Compound  Symmetry  Theory  Result  measured
tetragonal MgHgS2  P-4m2  r²SCAN  theoretical density 4.95 g cm⁻³; energy relative to competing phases 37 meV per atom; cohesive energy per atom 2.94 eV/atom  -
orthorhombic LiInS2 (lithium indium sulfide)  Pna21  r²SCAN  theoretical density 3.37 g cm⁻³; energy relative to competing phases -63 meV per atom; cohesive energy per atom 3.61 eV/atom  density 3.52 g/cm³ (single crystal, as-grown, yellowish)
alpha-cristobalite GeO2  P41212  r²SCAN  theoretical density 3.94 g cm⁻³; energy relative to competing phases 72 meV per atom; cohesive energy per atom 4.93 eV/atom  GeO2 (phase not stated): density 4.25 g/cm³, cohesive energy 340.9 kcal/mol, or 4.928 eV per atom (atomization energy per formula unit)
orthorhombic ScInTe3  Cmc21  r²SCAN+rVV10  theoretical density 5.43 g cm⁻³; energy relative to competing phases 17 meV per atom; cohesive energy per atom 3.76 eV/atom  -
triclinic InSiS3  P1  r²SCAN+rVV10  theoretical density 3.37 g cm⁻³; energy relative to competing phases 23 meV per atom; cohesive energy per atom 4.05 eV/atom  -
VSb3O7  P-1  PBEsol  theoretical density 5.17 g cm⁻³; energy relative to competing phases -11 meV per atom  -
tetragonal SrMg4Ge2  P42/mnm  r²SCAN  theoretical density 3.41 g cm⁻³; energy relative to competing phases 34 meV per atom; cohesive energy per atom 2.73 eV/atom; density of states at the Fermi energy 0.33 per eV per atom  -
trigonal Ge5As2Te8  P-3m1  r²SCAN+rVV10  theoretical density 6.33 g cm⁻³; energy relative to competing phases 37 meV per atom; cohesive energy per atom 3.11 eV/atom  density 6.2 g/cm³ (trigonal, direct measurement)
CaNi2Al  Pmma  r²SCAN  theoretical density 4.55 g cm⁻³; energy relative to competing phases 107 meV per atom; cohesive energy per atom 4.04 eV/atom; density of states at the Fermi energy 0.67 per eV per atom  -
triclinic CrVMoO7  P-1  r²SCAN+U  theoretical density 3.70 g cm⁻³; energy relative to competing phases 5 meV per atom  -
monoclinic Cu2ScTe3  C2/m  r²SCAN  theoretical density 6.08 g cm⁻³; energy relative to competing phases 7 meV per atom; cohesive energy per atom 3.75 eV/atom; density of states at the Fermi energy 0.39 per eV per atom  -
hexagonal Sc2Co3Si  P63/mmc  r²SCAN  theoretical density 5.90 g cm⁻³; energy relative to competing phases 15 meV per atom; cohesive energy per atom 5.00 eV/atom; density of states at the Fermi energy 0.68 per eV per atom  -
rhombohedral La6WO12  R-3  r²SCAN+rVV10  theoretical density 6.66 g cm⁻³; energy relative to competing phases -9 meV per atom; cohesive energy per atom 7.11 eV/atom  -
Li3YIn4  Fmm2  r²SCAN  theoretical density 5.29 g cm⁻³; energy relative to competing phases 34 meV per atom; cohesive energy per atom 2.73 eV/atom; density of states at the Fermi energy 0.35 per eV per atom  -
monoclinic CrP2O6  C2/c  r²SCAN+U  theoretical density 3.24 g cm⁻³; energy relative to competing phases 79 meV per atom  -
hexagonal Zr6CuPb2  P-62m  r²SCAN  theoretical density 8.47 g cm⁻³; energy relative to competing phases 10 meV per atom; cohesive energy per atom 5.12 eV/atom; density of states at the Fermi energy 0.83 per eV per atom  -